DFT results

| compound | symmetry | functional | result |
|---|---|---|---|
| trigonal NiPdIrO6 | P-31c | r2SCAN+U | Bader volume averaged over Ni sites 9.1 Å^3; Bader volume averaged over Pd sites 10.6 Å^3; Bader volume averaged over Ir sites 10.6 Å^3; Bader volume averaged over O sites 10.9 Å^3 |
| triclinic C11H15N3OS | P-1 | r2SCAN+rVV10 | E_hull 166 meV per atom; E_coh 4.66 eV per atom; theoretical density 1.38 g cm⁻³ |
| rhombohedral Na3YbCl6 | R3 | r2SCAN+rVV10 | in-plane (ab) hole effective mass 5.5 mₑ; hole effective mass along c 38 mₑ |
| triclinic KCeHg2Br8 | P-1 | r2SCAN+rVV10 | Bader volume averaged over K sites 22.8 Å^3; Bader volume averaged over Ce sites 20.9 Å^3; Bader volume averaged over Hg sites 24.1 Å^3; Bader volume averaged over Br sites 39.4 Å^3 |
| monoclinic Na3Pr2TmSe6 | C2/m | r2SCAN+rVV10 | hole effective mass at 2° from the c* axis 0.93 mₑ; hole effective mass perpendicular to that direction 1.2 mₑ |
| monoclinic Au3Sn2Bi | P21/m | r²SCAN | atomic volume 23.9 Å3/atom |
| B2 LaZn | - | r²SCAN | nearest-neighbour La–Zn distance 3.25 Å |
| triclinic FeSc2TiO6 | P1 | r2SCAN+U | Bader volume averaged over Fe sites 9.8 Å^3; Bader volume averaged over Sc sites 8.5 Å^3; Bader volume averaged over Ti sites 6.9 Å^3; Bader volume averaged over O sites 12.9 Å^3 |